tetragonal WO<sub>3</sub> in P4/nmm / HSE / theoretical maximum bandgap in the neighbourhood of the Fermi energy: 1.760 eV / theoretical energy separation between the highest filled and lowest empty states: 1.760 eV [observed: WO3 (phase not stated): band gap 2.6 eV (direct)]